First-principles data

When Hf4PtPd [P4/mmm] (uniaxial strain ∥ [001]: +1.2%) is calculated with PBEsol+DMFT, the largest lasting moment of a d shell in the paramagnet is 0.011 μB, the largest instantaneous moment of a d shell is 0.805 μB and the mass enhancement of the quasiparticles is 1.004.
When ordered LuTe0.5S0.5 [R3m] is calculated with HSE06 hybrid DFT, the lowest optical phonon at the zone centre (negative if imaginary) is 100.1 cm⁻¹.
When BeZn3SeTe3 [Pmm2] is calculated with r2SCAN meta-GGA, the density is 5.433 g/cm³, the mean distance to the nearest neighbour is 2.479 Å, the lattice constant a is 4.155 Å, the lattice constant b is 8.373 Å, the lattice constant c is 5.860 Å and the mean distance from the Be site to its 4 nearest neighbours is 2.418 Å.
We ran EAM (force field) on TaAlPt4 [F-43m] (remark: without LO-TO splitting) and found that its top optical phonon is 210 cm-1.
We ran HSE06 hybrid DFT on ordered Cd0.2Zn0.8O [R3m] (ε_biax = +1% in the (0001) plane) and found that its lattice constant a is 3.324 Å, its lattice constant c is 40.36 Å, its density is 5.854 g/cm³, its mean distance to the nearest neighbour is 1.991 Å, its shortest distance from O to its first shell of neighbours is 1.958 Å and its longest distance from O to its first shell of neighbours is 2.210 Å.
We ran r2SCAN meta-GGA on In2Al4Sb3As3 [P3m1] and found that its density is 4.612 g/cm³, its mean distance to the nearest neighbour is 2.590 Å, its lattice constant a is 4.261 Å, its lattice constant c is 21.24 Å and its mean distance from the Sb site to its 4 nearest neighbours is 2.692 Å.
We ran rVV10 on ordered Sn0.5Ge0.5Se0.75Te0.25 [Pm] (+4.5% [010] uniaxial strain, lateral dimensions fixed) (remark: without LO-TO splitting) and found that its top optical phonon is 191 cm-1.
When SbGaF6 [R-3] is calculated with PET-MAD-S 1.6+D3(BJ) (machine-learned potential), the energy of formation is -2.63 eV/atom.